First-principles data

Task: estimate the GGA-PBEsol result for Mg2PdAu6 (C2/m).
Answer: formation energy from the elements -0.4 eV atom⁻¹